First-principles data

Cs5AgSeS2 [Cm] | PBEsol+D3 | harmonic mean of the directional hole effective masses: 2.035 m_e
HgZnSe2 (11-20) surface [P3m1, no. 156], thickness t = 4.1 Å | DFT (PBE) | IP: 5.80 eV
Al2InGa9Se12 [P31m, no. 157] | DFT-LDA (remark: doubtful: it includes the strain energy of another functional's geometry) | formation energy referenced to the P3m1 phases of InGa3Se4 and AlGa3Se4: -4.716 meV/atom
BN [P-6m2], sheet, 1 layer | rev-vdW-DF2 | ΔEf: -1.31 eV/atom